Calculated properties

HSE06 (VASP, on relaxed structures, arrangements: 3, test path: True) gives the As jump across site 6 (∠Si–O–Si = 131°) along Si³⁺–O–Si⁴⁺ in model A of the Si(110)–SiO2 interface a migration barrier E_m of 0.76 eV.

HSE06 (VASP, on a learned potential's structure, mesh: 2) gives a single B hop across site 1 of non-crystalline SiO2 model G (Si⁴⁺-O-Si⁴⁺ pathway, Si-O-Si = 117°) a migration barrier E_m of 1.20 eV.